Relaxed structures from a DFT study of Ge at the coincidence interface of Cu(111) with Al-terminated α-Al2O3(0001)

They can include metastable forms and reference structures, such as a clean host or a free molecule. Learned potentials proposed many of the starting structures, and made any amorphous part.

A periodic cell (Al32Cu94GeO48), relaxed in r2SCAN with the first 29 atoms held:
175
Lattice="8.8491 2.1896 0 -6.3208 6.5688 0 0 0 25.072" pbc="T T T"
O 0.329 1.472 20.946
O -5.209 5.547 20.946
O 1.09 8.306 20.946
O -2.054 2.278 20.986
O 4.766 2.576 20.965
O 2.378 3.343 20.965
O -0.176 3.919 20.971
O -2.837 4.761 20.971
O 4.236 5.027 20.965
O 1.584 5.838 20.986
O -0.777 6.645 20.971
O -3.319 7.209 20.986
Al 1.89 1.812 21.514
Al 6.335 2.918 21.514
Al -1.263 5.108 21.515
Al 3.155 6.215 21.514
Cu -2.489 2.88 23.58
Cu 0.013 2.957 23.582
Cu -3.765 5.079 23.582
Cu 1.279 5.161 23.58
Cu -2.58 7.284 23.58
Cu -0.038 7.289 23.582
Cu 2.517 2.939 23.73
Cu 5.046 2.898 23.73
Cu 3.817 5.109 23.73
Cu 1.235 0.764 23.788
Cu 7.571 2.875 23.788
Cu 2.574 7.307 23.788
Cu -1.263 5.108 23.91
Cu -1.254 2.216 0.642
Cu -3.78 6.546 0.644
Cu 1.232 6.568 0.643
Cu 1.244 2.208 0.685
Cu 3.774 2.184 0.659
Cu 6.31 2.167 0.687
Cu 8.846 2.189 0.728
Cu -2.563 4.343 0.681
Cu 0.044 4.372 0.683
Cu 2.527 4.397 0.657
Cu 5.067 4.369 0.658
Cu -1.285 6.614 0.682
Cu 3.813 6.575 0.685
Cu -0.011 1.466 2.736
Cu 2.513 1.452 2.713
Cu 5.039 1.469 2.742
Cu 3.784 3.65 2.714
Cu 6.32 3.648 2.712
Cu -1.27 3.654 2.714
Cu 1.268 3.651 2.737
Cu -5.059 5.835 2.739
Cu -2.536 5.833 2.717
Cu -0.014 5.841 2.717
Cu 2.517 5.847 2.713
Cu 5.041 5.828 2.739
Cu 1.25 8.024 2.74
Cu 1.248 0.73 4.79
Cu -2.537 2.919 4.779
Cu -0.018 2.924 4.779
Cu 2.517 2.92 4.783
Cu 5.042 2.924 4.787
Cu 7.569 2.924 4.795
Cu -3.804 5.111 4.788
Cu -1.278 5.112 4.782
Cu 1.252 5.118 4.78
Cu 3.777 5.107 4.789
Cu -2.551 7.296 4.783
Cu -0.013 7.296 4.788
Cu 2.512 7.301 4.796
Cu 1.24 2.189 6.835
Cu 3.76 2.187 6.843
Cu 6.302 2.187 6.847
Cu -2.548 4.382 6.84
Cu -0.023 4.38 6.828
Cu 2.512 4.389 6.845
Cu 5.047 4.368 6.847
Cu -1.285 6.569 6.837
Cu 3.773 6.569 6.843
Cu -1.287 2.191 6.863
Cu 8.825 2.192 6.86
Cu -3.822 6.571 6.862
Cu 1.247 6.569 6.868
Cu -0.02 1.449 8.918
Cu 2.491 1.448 8.941
Cu 5.002 1.47 8.874
Cu 3.765 3.649 8.889
Cu -1.319 3.668 8.911
Cu 1.264 3.676 8.857
Cu -5.103 5.837 8.916
Cu -0.026 5.828 8.895
Cu 5.04 5.807 8.87
Cu -2.537 5.859 8.896
Cu 1.246 8.041 8.925
Cu 6.306 3.628 8.954
Cu 2.513 5.856 8.953
Cu -3.808 5.024 10.816
Cu -0.114 7.327 10.83
Ge 0.03 3.011 10.855
Cu 2.491 2.948 10.977
Cu 5.009 2.889 10.963
Cu 3.8 5.109 10.966
Cu 1.216 0.686 11.094
Cu -2.572 2.895 11.099
Cu 7.562 2.868 11.097
Cu 1.259 5.149 11.096
Cu -1.327 5.162 11.055
Cu -2.582 7.313 11.069
Cu 2.499 7.317 11.085
Cu -3.784 6.061 12.843
Cu -0.795 2.385 12.852
Cu 3.796 3.651 12.865
Cu 0.808 6.833 12.851
Al 4.447 1.101 13.639
Al 5.669 5.488 13.649
Al 2.538 8.732 13.642
Al 1.275 4.366 13.671
O 0.764 2.848 14.306
O -1.62 3.607 14.347
O -4.231 4.489 14.315
O -0.314 7.986 14.305
O -1.054 1.149 14.368
O 3.375 2.268 14.35
O 5.205 3.969 14.352
O 2.823 4.703 14.359
O 0.209 5.541 14.36
O -2.374 6.166 14.352
O -4.78 6.905 14.373
O 2.054 7.243 14.38
Al 1.896 1.835 15.295
Al 6.316 2.904 15.294
Al -1.266 5.103 15.295
Al 3.181 6.199 15.305
Al -0.634 2.551 15.63
Al 3.799 3.646 15.637
Al -3.788 5.842 15.63
Al 0.637 6.925 15.634
O 2.88 0.806 16.549
O 0.522 1.487 16.544
O 7.302 1.892 16.545
O 4.948 2.57 16.543
O 2.29 3.187 16.543
O -0.28 4.084 16.544
O 6.714 4.274 16.546
O -2.638 4.766 16.544
O 4.152 5.179 16.548
O -0.869 6.467 16.546
O 1.793 5.858 16.553
O 3.563 7.561 16.55
Al -3.154 3.281 17.465
Al 1.266 4.378 17.466
Al -6.318 6.567 17.456
Al -1.895 7.659 17.465
Al 1.899 1.823 17.907
Al 6.322 2.916 17.907
Al -1.262 5.107 17.908
Al 3.164 6.201 17.911
O -0.974 1.038 18.757
O 3.452 2.13 18.767
O 0.855 3.016 18.759
O -1.774 3.61 18.766
O 5.281 4.109 18.767
O -4.13 4.319 18.761
O 2.651 4.703 18.768
O 0.29 5.412 18.768
O -2.303 6.3 18.768
O -4.931 6.893 18.758
O 2.118 7.392 18.759
O -0.51 7.985 18.76
Al -0.634 2.553 19.802
Al 3.794 3.648 19.811
Al -3.79 5.84 19.802
Al 0.635 6.93 19.802
Al 4.433 1.099 20.04
Al 1.267 4.369 20.04
Al 5.682 5.476 20.04
Al -6.319 6.568 20.024

A periodic cell (Al32Cu94GeO48), relaxed in r2SCAN with the first 29 atoms held:
175
Lattice="8.8491 2.1896 0 -6.3208 6.5688 0 0 0 25.072" pbc="T T T"
O 0.329 1.472 20.946
O -5.209 5.547 20.946
O 1.09 8.306 20.946
O -2.054 2.278 20.986
O 4.766 2.576 20.965
O 2.378 3.343 20.965
O -0.176 3.919 20.971
O -2.837 4.761 20.971
O 4.236 5.027 20.965
O 1.584 5.838 20.986
O -0.777 6.645 20.971
O -3.319 7.209 20.986
Al 1.89 1.812 21.514
Al 6.335 2.918 21.514
Al -1.263 5.108 21.515
Al 3.155 6.215 21.514
Cu -2.489 2.88 23.58
Cu 0.013 2.957 23.582
Cu -3.765 5.079 23.582
Cu 1.279 5.161 23.58
Cu -2.58 7.284 23.58
Cu -0.038 7.289 23.582
Cu 2.517 2.939 23.73
Cu 5.046 2.898 23.73
Cu 3.817 5.109 23.73
Cu 1.235 0.764 23.788
Cu 7.571 2.875 23.788
Cu 2.574 7.307 23.788
Cu -1.263 5.108 23.91
Cu -1.247 2.219 0.643
Cu -3.774 6.548 0.644
Cu 1.238 6.572 0.646
Cu 0.003 0.003 0.728
Cu 1.25 2.211 0.685
Cu 3.78 2.187 0.658
Cu 6.316 2.169 0.687
Cu -2.556 4.345 0.683
Cu 0.05 4.376 0.682
Cu 2.533 4.399 0.657
Cu 5.073 4.372 0.657
Cu -1.279 6.615 0.683
Cu 3.819 6.578 0.685
Cu 0.002 1.472 2.739
Cu 2.525 1.458 2.71
Cu 5.051 1.473 2.74
Cu -1.257 3.659 2.717
Cu 1.28 3.657 2.737
Cu 3.796 3.655 2.713
Cu 6.333 3.653 2.712
Cu -5.05 5.841 2.741
Cu -2.526 5.837 2.719
Cu -0.004 5.846 2.719
Cu 5.054 5.834 2.738
Cu 2.528 5.853 2.711
Cu 1.262 8.031 2.742
Cu 1.268 0.739 4.796
Cu -2.52 2.927 4.777
Cu 0.003 2.932 4.784
Cu 2.534 2.929 4.781
Cu 5.059 2.931 4.783
Cu 7.59 2.934 4.798
Cu -3.79 5.119 4.792
Cu -1.262 5.12 4.786
Cu 1.267 5.128 4.779
Cu 3.795 5.117 4.782
Cu -2.535 7.303 4.78
Cu 0.003 7.305 4.79
Cu 2.528 7.306 4.8
Cu 1.265 2.203 6.846
Cu 3.784 2.197 6.836
Cu 6.326 2.2 6.844
Cu -2.526 4.393 6.838
Cu 0.002 4.392 6.833
Cu 2.538 4.405 6.832
Cu 5.069 4.38 6.839
Cu -1.263 6.582 6.838
Cu 0.001 0.009 6.859
Cu -1.263 2.204 6.864
Cu -3.794 6.581 6.873
Cu 1.267 6.578 6.877
Cu 3.794 6.578 6.85
Cu 0.002 1.461 8.911
Cu 2.519 1.465 8.944
Cu 5.039 1.481 8.87
Cu -1.281 3.684 8.907
Cu 1.291 3.703 8.858
Cu 3.796 3.667 8.875
Cu 6.343 3.651 8.944
Cu -0.004 5.824 8.905
Cu 5.074 5.82 8.867
Cu -5.068 5.857 8.929
Cu -2.502 5.87 8.907
Cu 1.274 8.054 8.926
Cu 2.543 5.884 8.962
Cu 0.054 3.011 10.834
Cu -3.767 5.032 10.82
Cu -0.08 7.327 10.83
Cu 5.08 2.902 10.951
Ge 2.499 2.954 11.002
Cu 3.856 5.133 10.972
Cu 1.239 0.721 11.119
Cu -2.499 2.916 11.069
Cu 7.616 2.922 11.074
Cu -1.274 5.136 11.073
Cu 1.27 5.164 11.077
Cu -2.546 7.299 11.095
Cu 2.533 7.35 11.1
Cu -0.836 2.419 12.845
Cu 3.809 3.616 12.862
Cu -3.787 6.04 12.856
Cu 0.828 6.811 12.85
Al -3.172 3.302 13.633
Al 2.532 8.749 13.634
Al 1.242 4.364 13.677
Al -1.868 7.645 13.655
O 3.376 2.255 14.349
O 0.76 2.841 14.307
O 5.194 3.968 14.327
O -4.233 4.479 14.31
O 2.807 4.696 14.341
O -0.314 7.985 14.31
O -1.06 1.152 14.372
O -1.623 3.608 14.356
O 0.198 5.547 14.372
O -2.381 6.154 14.369
O -4.784 6.899 14.376
O 2.053 7.251 14.374
Al 1.892 1.829 15.294
Al 6.311 2.906 15.29
Al -1.27 5.099 15.31
Al 3.174 6.194 15.293
Al -0.637 2.546 15.629
Al 3.791 3.643 15.631
Al -3.794 5.837 15.635
Al 0.633 6.928 15.636
O 0.52 1.485 16.547
O 7.298 1.893 16.548
O 4.943 2.571 16.538
O 2.285 3.186 16.539
O -0.284 4.079 16.548
O 6.706 4.273 16.543
O 4.148 5.176 16.538
O 1.789 5.856 16.548
O 3.557 7.556 16.549
O 2.876 0.803 16.551
O -2.643 4.765 16.552
O -0.871 6.466 16.553
Al 1.263 4.376 17.465
Al 5.689 5.468 17.464
Al -1.898 7.659 17.465
Al 2.528 8.754 17.455
Al 1.896 1.822 17.906
Al 6.321 2.916 17.904
Al -1.265 5.106 17.914
Al 3.16 6.2 17.906
O -0.976 1.037 18.757
O 3.45 2.13 18.766
O 0.854 3.015 18.76
O -1.777 3.608 18.768
O 5.279 4.108 18.765
O -4.134 4.317 18.76
O 2.65 4.702 18.766
O 0.289 5.411 18.769
O -2.305 6.299 18.77
O -4.933 6.891 18.758
O 2.116 7.391 18.758
O -0.513 7.986 18.76
Al -0.634 2.553 19.802
Al 3.793 3.648 19.811
Al -3.791 5.839 19.802
Al 0.634 6.93 19.802
Al 4.432 1.099 20.04
Al 1.267 4.369 20.04
Al 5.681 5.476 20.04
Al -6.32 6.568 20.024

A periodic cell (Al32Cu94GeO48), relaxed in r2SCAN with the first 29 atoms held:
175
Lattice="8.8491 2.1896 0 -6.3208 6.5688 0 0 0 25.072" pbc="T T T"
O 0.329 1.472 20.946
O -5.209 5.547 20.946
O 1.09 8.306 20.946
O -2.054 2.278 20.986
O 4.766 2.576 20.965
O 2.378 3.343 20.965
O -0.176 3.919 20.971
O -2.837 4.761 20.971
O 4.236 5.027 20.965
O 1.584 5.838 20.986
O -0.777 6.645 20.971
O -3.319 7.209 20.986
Al 1.89 1.812 21.514
Al 6.335 2.918 21.514
Al -1.263 5.108 21.515
Al 3.155 6.215 21.514
Cu -2.489 2.88 23.58
Cu 0.013 2.957 23.582
Cu -3.765 5.079 23.582
Cu 1.279 5.161 23.58
Cu -2.58 7.284 23.58
Cu -0.038 7.289 23.582
Cu 2.517 2.939 23.73
Cu 5.046 2.898 23.73
Cu 3.817 5.109 23.73
Cu 1.235 0.764 23.788
Cu 7.571 2.875 23.788
Cu 2.574 7.307 23.788
Cu -1.263 5.108 23.91
Cu -1.244 2.203 0.644
Cu -3.77 6.531 0.64
Cu 1.242 6.554 0.644
Cu 1.254 2.196 0.686
Cu 3.783 2.17 0.656
Cu 6.319 2.153 0.684
Cu -2.552 4.328 0.682
Cu 0.052 4.36 0.68
Cu 2.538 4.383 0.657
Cu 5.076 4.357 0.657
Cu -1.273 6.6 0.687
Cu 3.822 6.562 0.684
Cu 2.535 8.747 0.726
Cu 0.009 1.441 2.737
Cu 2.532 1.427 2.707
Cu 5.059 1.444 2.741
Cu -1.25 3.629 2.717
Cu 1.287 3.627 2.738
Cu 3.803 3.624 2.713
Cu 6.339 3.623 2.712
Cu -5.042 5.81 2.735
Cu -2.519 5.808 2.716
Cu 0.004 5.814 2.722
Cu 2.535 5.821 2.712
Cu 5.061 5.802 2.737
Cu 1.268 8 2.735
Cu 1.28 0.692 4.786
Cu -2.511 2.883 4.78
Cu 0.01 2.887 4.782
Cu 2.545 2.882 4.779
Cu 5.069 2.886 4.786
Cu 7.599 2.888 4.792
Cu -3.778 5.074 4.784
Cu -1.253 5.075 4.785
Cu 1.279 5.08 4.785
Cu 3.805 5.069 4.783
Cu -2.522 7.259 4.78
Cu 0.015 7.262 4.787
Cu 2.539 7.261 4.788
Cu 1.277 2.142 6.832
Cu 3.797 2.14 6.838
Cu 6.338 2.143 6.845
Cu -2.515 4.336 6.842
Cu 0.011 4.33 6.835
Cu 2.552 4.339 6.84
Cu 5.082 4.321 6.846
Cu -1.246 6.524 6.838
Cu 3.807 6.519 6.838
Cu 2.544 8.706 6.844
Cu -1.253 2.144 6.863
Cu -3.778 6.515 6.861
Cu 1.281 6.519 6.869
Cu 0.016 1.392 8.884
Cu 2.538 1.402 8.915
Cu 5.044 1.42 8.874
Cu -1.267 3.602 8.916
Cu 1.309 3.625 8.861
Cu 3.818 3.589 8.891
Cu -5.046 5.768 8.913
Cu -2.469 5.794 8.912
Cu 0.022 5.75 8.903
Cu 2.554 5.796 8.938
Cu 5.084 5.751 8.868
Cu 1.282 7.983 8.91
Cu 6.361 3.575 8.963
Cu 0.105 2.914 10.83
Cu -3.709 4.928 10.847
Cu -0.066 7.254 10.814
Cu 3.846 5.049 10.943
Cu 5.08 2.828 10.991
Cu 2.551 2.889 10.967
Ge 1.319 0.635 11.056
Cu -2.496 2.823 11.067
Cu 7.653 2.849 11.126
Cu -1.216 5.018 11.08
Cu 1.309 5.075 11.081
Cu -2.489 7.234 11.081
Cu 2.531 7.255 11.057
Cu 0.858 6.826 12.841
Cu -0.852 2.481 12.853
Cu 3.799 3.645 12.862
Cu -3.783 6.061 12.851
Al 4.459 1.107 13.643
Al 1.256 4.356 13.642
Al 5.665 5.49 13.636
Al 8.824 2.193 13.692
O 3.368 2.267 14.344
O 0.75 2.85 14.309
O -4.238 4.494 14.303
O 2.805 4.704 14.348
O 0.206 5.548 14.348
O -0.31 7.995 14.315
O -1.078 1.179 14.377
O -1.639 3.623 14.366
O 5.192 3.978 14.351
O -2.382 6.176 14.355
O -4.793 6.911 14.371
O 2.051 7.252 14.388
Al 1.888 1.842 15.293
Al 6.303 2.914 15.302
Al -1.267 5.115 15.296
Al 3.176 6.196 15.299
Al -0.643 2.562 15.635
Al 3.788 3.649 15.631
Al -3.793 5.845 15.632
Al 0.632 6.93 15.634
O 2.874 0.811 16.547
O 0.516 1.491 16.545
O 7.297 1.898 16.549
O 4.938 2.577 16.544
O 2.283 3.191 16.541
O -0.284 4.092 16.547
O -2.643 4.774 16.547
O 4.146 5.183 16.543
O -0.873 6.473 16.546
O 3.557 7.564 16.547
O 6.707 4.279 16.554
O 1.788 5.862 16.551
Al -0.002 0.001 17.457
Al 4.42 1.095 17.465
Al -3.161 3.287 17.466
Al 1.262 4.382 17.465
Al 1.895 1.826 17.906
Al 6.319 2.921 17.91
Al -1.265 5.11 17.909
Al 3.159 6.204 17.908
O -0.976 1.04 18.759
O 3.448 2.131 18.767
O 0.852 3.019 18.759
O -1.777 3.613 18.768
O 5.277 4.112 18.768
O -4.134 4.321 18.761
O 2.649 4.705 18.767
O 0.288 5.414 18.768
O -2.306 6.302 18.768
O -4.933 6.895 18.757
O 2.116 7.394 18.758
O -0.513 7.988 18.76
Al -0.635 2.554 19.802
Al 3.792 3.649 19.812
Al -3.791 5.841 19.802
Al 0.634 6.931 19.802
Al 0.001 0 20.025
Al 4.432 1.1 20.04
Al 1.266 4.37 20.04
Al 5.681 5.476 20.041

A periodic cell (Al32Cu94GeO48), relaxed in r2SCAN with the first 29 atoms held:
175
Lattice="8.8491 2.1896 0 -6.3208 6.5688 0 0 0 25.072" pbc="T T T"
O 0.329 1.472 20.946
O -5.209 5.547 20.946
O 1.09 8.306 20.946
O -2.054 2.278 20.986
O 4.766 2.576 20.965
O 2.378 3.343 20.965
O -0.176 3.919 20.971
O -2.837 4.761 20.971
O 4.236 5.027 20.965
O 1.584 5.838 20.986
O -0.777 6.645 20.971
O -3.319 7.209 20.986
Al 1.89 1.812 21.514
Al 6.335 2.918 21.514
Al -1.263 5.108 21.515
Al 3.155 6.215 21.514
Cu -2.489 2.88 23.58
Cu 0.013 2.957 23.582
Cu -3.765 5.079 23.582
Cu 1.279 5.161 23.58
Cu -2.58 7.284 23.58
Cu -0.038 7.289 23.582
Cu 2.517 2.939 23.73
Cu 5.046 2.898 23.73
Cu 3.817 5.109 23.73
Cu 1.235 0.764 23.788
Cu 7.571 2.875 23.788
Cu 2.574 7.307 23.788
Cu -1.263 5.108 23.91
Cu -1.251 2.207 0.644
Cu -3.777 6.535 0.642
Cu 1.236 6.558 0.644
Cu 1.246 2.2 0.686
Cu 3.776 2.175 0.656
Cu 6.314 2.157 0.684
Cu -2.557 4.332 0.681
Cu 0.047 4.363 0.68
Cu 2.532 4.387 0.659
Cu 5.07 4.36 0.658
Cu -1.282 6.606 0.683
Cu 3.815 6.567 0.686
Cu 2.529 8.752 0.727
Cu -0.004 1.449 2.742
Cu 2.52 1.435 2.709
Cu 5.046 1.451 2.736
Cu -1.26 3.635 2.717
Cu 1.274 3.634 2.739
Cu 3.791 3.631 2.714
Cu 6.328 3.63 2.713
Cu -5.053 5.819 2.738
Cu -2.53 5.815 2.713
Cu -0.009 5.821 2.715
Cu 2.523 5.83 2.715
Cu 5.05 5.81 2.738
Cu 1.257 8.007 2.736
Cu 1.262 0.706 4.795
Cu -2.527 2.893 4.78
Cu -0.004 2.896 4.789
Cu 2.527 2.896 4.783
Cu 5.051 2.896 4.784
Cu 7.581 2.895 4.795
Cu -3.795 5.088 4.785
Cu -1.271 5.085 4.779
Cu 1.258 5.093 4.782
Cu 3.788 5.08 4.783
Cu -2.541 7.272 4.777
Cu -0.005 7.27 4.78
Cu 2.523 7.275 4.795
Cu 3.769 2.155 6.841
Cu 6.314 2.152 6.841
Cu -0.014 4.344 6.832
Cu 5.059 4.335 6.84
Cu -2.539 4.352 6.836
Cu 2.524 4.36 6.841
Cu -1.27 6.537 6.829
Cu 3.787 6.535 6.838
Cu -1.273 2.152 6.86
Cu 1.26 2.155 6.852
Cu -3.801 6.537 6.873
Cu 1.258 6.539 6.864
Cu 2.522 8.724 6.858
Cu -0.004 1.404 8.911
Cu 5.024 1.44 8.856
Cu -1.303 3.612 8.891
Cu 1.278 3.636 8.867
Cu 3.781 3.623 8.88
Cu -5.088 5.787 8.917
Cu -2.502 5.809 8.902
Cu 0.002 5.762 8.891
Cu 2.524 5.823 8.942
Cu 5.057 5.769 8.865
Cu 1.254 8.003 8.924
Cu 2.494 1.419 8.967
Cu 6.325 3.59 8.951
Cu 0.051 2.931 10.804
Cu -3.792 4.96 10.831
Cu -0.106 7.258 10.821
Cu 3.805 5.084 10.945
Cu 2.493 2.935 10.978
Cu 5.031 2.867 10.973
Cu -1.26 5.015 11.043
Cu 1.191 0.677 11.1
Cu -2.537 2.843 11.077
Cu 7.589 2.863 11.093
Cu 1.268 5.087 11.078
Ge -2.599 7.247 11.091
Cu 2.5 7.289 11.072
Cu -0.824 2.435 12.84
Cu 0.852 6.803 12.84
Cu 3.795 3.69 12.863
Cu -3.825 6.027 12.858
Al -0.004 0.003 13.638
Al 1.26 4.355 13.646
Al 5.676 5.485 13.64
Al 4.449 1.103 13.722
O 3.36 2.279 14.346
O 0.756 2.847 14.309
O -4.23 4.487 14.306
O -0.304 7.995 14.315
O -1.063 1.163 14.376
O -1.624 3.615 14.355
O 5.196 3.974 14.353
O 2.806 4.707 14.357
O 0.21 5.545 14.356
O -2.379 6.159 14.363
O -4.787 6.906 14.38
O 2.057 7.259 14.373
Al 1.886 1.839 15.299
Al 6.316 2.914 15.301
Al -1.261 5.104 15.301
Al 3.175 6.203 15.296
Al -0.637 2.554 15.629
Al 3.79 3.654 15.637
Al -3.791 5.842 15.639
Al 0.64 6.93 15.633
O 2.88 0.81 16.548
O 0.52 1.491 16.55
O 4.942 2.574 16.541
O 2.287 3.19 16.546
O -0.281 4.086 16.548
O -2.639 4.769 16.55
O 4.149 5.186 16.544
O -0.868 6.471 16.545
O 3.56 7.563 16.55
O 7.3 1.896 16.551
O 6.711 4.278 16.551
O 1.791 5.863 16.552
Al 0.001 0.001 17.457
Al -3.158 3.284 17.467
Al 1.264 4.382 17.466
Al -1.896 7.662 17.467
Al 1.897 1.827 17.909
Al 6.322 2.919 17.909
Al -1.264 5.109 17.911
Al 3.162 6.203 17.909
O -0.975 1.039 18.759
O 3.451 2.131 18.767
O 0.853 3.019 18.761
O -1.776 3.611 18.769
O 5.279 4.111 18.767
O -4.132 4.321 18.762
O 2.65 4.705 18.768
O 0.29 5.414 18.768
O -2.304 6.302 18.768
O -4.931 6.894 18.758
O 2.117 7.394 18.759
O -0.511 7.987 18.76
Al -0.634 2.554 19.802
Al 3.793 3.649 19.812
Al -3.79 5.841 19.802
Al 0.635 6.931 19.802
Al 0.001 0 20.025
Al 4.432 1.1 20.041
Al 1.266 4.37 20.04
Al 5.681 5.476 20.041

A periodic cell (Al32Cu94GeO48), relaxed in r2SCAN with the first 29 atoms held:
175
Lattice="8.8491 2.1896 0 -6.3208 6.5688 0 0 0 25.072" pbc="T T T"
O 0.329 1.472 20.946
O -5.209 5.547 20.946
O 1.09 8.306 20.946
O -2.054 2.278 20.986
O 4.766 2.576 20.965
O 2.378 3.343 20.965
O -0.176 3.919 20.971
O -2.837 4.761 20.971
O 4.236 5.027 20.965
O 1.584 5.838 20.986
O -0.777 6.645 20.971
O -3.319 7.209 20.986
Al 1.89 1.812 21.514
Al 6.335 2.918 21.514
Al -1.263 5.108 21.515
Al 3.155 6.215 21.514
Cu -2.489 2.88 23.58
Cu 0.013 2.957 23.582
Cu -3.765 5.079 23.582
Cu 1.279 5.161 23.58
Cu -2.58 7.284 23.58
Cu -0.038 7.289 23.582
Cu 2.517 2.939 23.73
Cu 5.046 2.898 23.73
Cu 3.817 5.109 23.73
Cu 1.235 0.764 23.788
Cu 7.571 2.875 23.788
Cu 2.574 7.307 23.788
Cu -1.263 5.108 23.91
Cu -1.251 2.213 0.642
Cu -3.776 6.542 0.642
Cu 1.236 6.564 0.642
Cu 1.248 2.204 0.685
Cu 3.777 2.182 0.658
Cu 6.315 2.163 0.684
Cu -2.559 4.339 0.678
Cu 0.049 4.369 0.679
Cu 2.533 4.393 0.659
Cu 5.071 4.365 0.658
Cu -1.281 6.612 0.679
Cu 3.817 6.573 0.685
Cu 2.529 8.755 0.726
Cu 2.521 1.447 2.712
Cu -0.004 1.459 2.736
Cu 5.048 1.463 2.737
Cu -1.261 3.647 2.71
Cu 1.276 3.644 2.736
Cu 3.792 3.643 2.719
Cu 6.328 3.639 2.712
Cu -5.051 5.831 2.736
Cu -2.527 5.827 2.711
Cu -0.007 5.833 2.711
Cu 2.526 5.84 2.712
Cu 5.05 5.821 2.736
Cu 1.259 8.017 2.735
Cu 1.258 0.723 4.792
Cu -2.526 2.905 4.774
Cu -0.008 2.911 4.777
Cu 2.526 2.912 4.79
Cu 5.053 2.912 4.79
Cu 7.582 2.907 4.793
Cu -3.793 5.105 4.778
Cu -1.267 5.101 4.772
Cu 1.264 5.108 4.775
Cu 3.79 5.1 4.789
Cu -2.539 7.289 4.774
Cu 0 7.287 4.778
Cu 2.529 7.292 4.793
Cu 1.25 2.18 6.846
Cu 3.771 2.174 6.848
Cu 6.317 2.169 6.847
Cu -2.539 4.369 6.816
Cu -0.004 4.361 6.816
Cu 2.53 4.383 6.848
Cu 5.062 4.353 6.849
Cu -1.266 6.56 6.817
Cu 3.793 6.562 6.846
Cu -1.274 2.167 6.854
Cu -3.805 6.565 6.854
Cu 1.269 6.558 6.853
Cu 2.523 8.746 6.864
Cu -0.008 1.434 8.923
Cu 5.016 1.459 8.872
Cu -1.298 3.637 8.856
Cu 3.787 3.635 8.896
Cu 1.288 3.659 8.872
Cu -5.071 5.832 8.924
Cu -2.517 5.849 8.858
Cu 0.006 5.799 8.856
Cu 5.057 5.79 8.872
Cu 1.268 8.02 8.925
Cu 2.494 1.445 8.958
Cu 6.331 3.613 8.959
Cu 2.534 5.85 8.956
Cu 0.052 2.967 10.819
Cu -3.773 5.013 10.823
Cu -0.09 7.3 10.821
Cu 2.504 2.933 10.978
Cu 5.036 2.873 10.978
Ge -1.271 5.092 11.022
Cu 3.82 5.098 10.973
Cu 1.222 0.717 11.089
Cu -2.527 2.865 11.098
Cu 7.595 2.872 11.092
Cu 1.287 5.121 11.097
Cu -2.572 7.296 11.094
Cu 2.543 7.314 11.084
Cu -0.797 2.381 12.849
Cu -3.855 6.055 12.85
Cu 0.859 6.875 12.849
Cu 3.791 3.645 12.868
Al 4.441 1.107 13.657
Al 1.27 4.356 13.658
Al 5.669 5.476 13.658
Al -6.319 6.566 13.651
O 0.758 2.844 14.309
O -1.62 3.609 14.342
O -4.233 4.486 14.309
O 0.212 5.546 14.342
O -2.382 6.164 14.341
O -0.315 7.989 14.309
O -1.061 1.153 14.393
O 3.367 2.271 14.359
O 5.198 3.965 14.36
O 2.815 4.704 14.36
O -4.787 6.907 14.392
O 2.059 7.258 14.391
Al 1.89 1.838 15.304
Al 6.311 2.903 15.304
Al -1.263 5.107 15.283
Al 3.179 6.2 15.304
Al -0.639 2.552 15.632
Al 3.793 3.647 15.64
Al -3.788 5.844 15.632
Al 0.637 6.925 15.631
O 4.944 2.572 16.549
O 2.287 3.189 16.548
O -0.281 4.087 16.54
O -2.638 4.766 16.54
O 4.149 5.181 16.548
O -0.871 6.468 16.54
O 2.879 0.807 16.553
O 0.519 1.491 16.554
O 7.298 1.89 16.554
O 6.71 4.276 16.553
O 1.791 5.859 16.552
O 3.563 7.561 16.554
Al -3.156 3.283 17.465
Al 1.263 4.38 17.465
Al -6.32 6.567 17.457
Al -1.896 7.659 17.466
Al 1.897 1.824 17.91
Al 6.321 2.917 17.911
Al -1.263 5.107 17.903
Al 3.162 6.202 17.911
O -0.975 1.038 18.76
O 3.451 2.13 18.769
O 0.853 3.018 18.761
O -1.775 3.611 18.766
O 5.28 4.111 18.769
O -4.131 4.32 18.762
O 2.65 4.704 18.769
O 0.289 5.413 18.766
O -2.303 6.299 18.766
O -4.932 6.893 18.76
O 2.118 7.392 18.76
O -0.512 7.985 18.762
Al -0.634 2.554 19.801
Al 3.793 3.648 19.812
Al -3.79 5.84 19.802
Al 0.634 6.93 19.802
Al 4.432 1.099 20.04
Al 1.266 4.37 20.04
Al 5.682 5.476 20.04
Al -6.32 6.568 20.025
